First-principles data

perovskite BaTiO3 with 2 K for Ba and 2 Ta for Ti in 8 formula units, one quasi-random cell, stress-free / DFT-LDA (remark: not checked against measurements) / total energy minus the combined energy of 0.75 BaTiO3 and 0.25 KTaO3, each in the perovskite structure 49.9 meV per formula unit